Simulation summary

We ran DFT-PBEsol on Ge5Si2 in C2/m and found that its computed max. energy gap near E$_{F}$ is 0.399 eV and its computed gap between the highest occupied and lowest unoccupied levels is 0.399 eV.